Simulation summary

Crystal & System & Method & Remark & Result \\
\hline
a-InGaZnO$_4$ cooled at a rate of 3 × 10¹² K/s & O atom (bonded to 1 Ga and 3 Zn; 3.97 Å from the defect) at an O vacancy holding one H (charge +1; as H on metal; the missing O was bonded to 2 In and 2 Zn; nearest metals Zn at 1.9 Å, In at 2.0 Å, Zn at 2.3 Å, In at 2.4 Å and Ga at 3.4 Å) & r²SCAN & such values missed their lab check; a learned potential made the glass; the sign means little, as η is near 1 & quadrupole coupling C_Q of ¹⁷O -2.89 MHz; field-gradient asymmetry η 0.92 \\
amorphous Ga-Zn oxide (Ga:Zn = 1:1) & O atom (bonded to 2 Ga and 1 Zn; 2.61 Å from the defect) at an O vacancy holding one H (charge +1; as H on metal; the missing O was bonded to 1 Ga and 3 Zn; nearest metals Zn at 2.0 Å, Zn at 2.0 Å, Ga at 2.1 Å, Zn at 2.1 Å and Ga at 3.2 Å) & HSE06 on r²SCAN geometries & such values missed their lab check; a learned potential made the glass & quadrupole coupling C_Q of ¹⁷O 5.83 MHz \\